{"formula": "Y2MoWO8", "sg": "C2", "xc": "DFT-HSE06", "remark": "doubtful: the cell and its end members may not have kept one structure", "energy of mixing from YWO4 and YMoO4 in the C2/c structure [meV/atom]": -49.72}